Crystal & Space group & System & Method & Remark & Result \\
\hline
B$_{2}$AlSb$_{3}$ & P3m1 & - & GGA-PBEsol & doubtful & density of states within about 0.4 eV of the Fermi level 0.119 states/eV per atom \\
W$_{3}$MoTe$_{8}$ & Pm & -1% uniaxial strain along [100] & PBE+D3(BJ) & - & density of states within about 0.4 eV of the Fermi level 0.299 states/eV per atom; energy relative to the unstrained cell 1.086 meV/atom; uniaxial stress, positive in tension -1.456 GPa \\
CoIrNi2Si8 & R-3m & +2% uniaxial strain along [0001], other dimensions held & r²SCAN & - & density of states within about 0.4 eV of the Fermi level 0.191 states/eV per atom \\
Te$_{2}$SeO$_{9}$ & P$\bar{3}$m1 & at 4 GPa & GGA-PBE & doubtful & density of states within about 0.4 eV of the Fermi level 0.328 states/eV per atom \\
As3Al3N4Sb2 & P3m1 & - & LDA & - & density of states within about 0.4 eV of the Fermi level 0.364 states/eV per atom \\
CaLaC12 & P4/mmm & - & LDA & - & density of states within about 0.4 eV of the Fermi level 0.688 states/eV per atom \\
W$_{2}$MoVS$_{8}$ & Pmm2 & +1% uniaxial strain along [001] & GFN1-xTB (tight binding) & - & density of states within about 0.4 eV of the Fermi level 0.436 states/eV per atom; energy relative to the unstrained cell 0.802 meV/atom; uniaxial stress, positive in tension 1.477 GPa \\
AgInPBr & P2/m & at 6 GPa & LDA & - & density of states within about 0.4 eV of the Fermi level 0.274 states/eV per atom \\
Zr$_{4}$Hf$_{4}$CN$_{7}$ & Amm2 & at 5 GPa & GGA-PBE & - & density of states within about 0.4 eV of the Fermi level 0.268 states/eV per atom \\
MnFePtNi & P4mm & -1.5% biaxial strain in the (100) plane & LDA & - & density of states within about 0.4 eV of the Fermi level 1.029 states/eV per atom; largest spin moment on one atom 2.741 μB; energy relative to the unstrained cell 7.891 meV/atom; mean in-plane stress, positive in tension -7.013 GPa \\
W$_{3}$NbS$_{4}$Se$_{4}$ & P3m1 & - & optB88-vdW & doubtful & density of states within about 0.4 eV of the Fermi level 0.208 states/eV per atom \\
Hf3Zr2S5Te5 & P3m1 & +1.5% biaxial strain in the (0001) plane, other dimensions held & r2SCAN+D3(BJ) & doubtful & density of states within about 0.4 eV of the Fermi level 0.139 states/eV per atom \\